rutile SnO2, mobile electrons | PBEsol on HSE06 bands | carrier drift mobility in the a direction at 300 K 340 cm² V⁻¹ s⁻¹ | carrier drift mobility in the c direction at 300 K 490 cm² V⁻¹ s⁻¹
thortveitite (Sc2Si2O7) in C2/m, electrons | PBEsol on HSE06 bands | drift mobility μ_d at T = 300 K 15 cm² V⁻¹ s⁻¹ | weighted mobility (T = 300 K) 39 cm² V⁻¹ s⁻¹ | diffusivity at 300 K 0.39 cm²/s | transport relaxation time τ at 300 K 16 fs | percent of resistivity from LA and TA phonons (rounded to the nearest 5%) 5 | conductivity effective mass m*_c at T = 300 K 1.9 m_e